First-principles data

We ran r2SCAN on MoGe (space group P213) and found that its first-step mass gain due to S uptake is 19.0 %. When Ni4Mn (space group I4/m) is calculated with r2SCAN, the first-step mass gain due to S uptake is 11.1 %. We ran r2SCAN on CoMoAs (space group Pnma) and found that its first-step mass gain due to S uptake is 27.9 %. When Fe4Sr2GeP3 (space group P4mm) is calculated with r2SCAN, the first-step mass gain due to S uptake is 2.8 %. When Co2C (dicobalt carbide) (space group Pnnm) is calculated with r2SCAN, the first-step mass gain due to S uptake is 49.4 %.